According to DFT-LDA, KBrCl$_{2}$ [P6$_{3}$/mmc, No. 194] has a mean electron effective mass of 1.04 m_e. In the lab, Ga2.5As1.5Se1.5 (alloy, sphalerite, F-43m) shows a band gap of 1.6 eV (conductivity and Hall vs temperature). At the r2SCAN meta-GGA level, Ga$_{5}$As$_{3}$Se$_{3}$ [Pmm2, No. 25] shows a calculated band gap of 0.91 eV.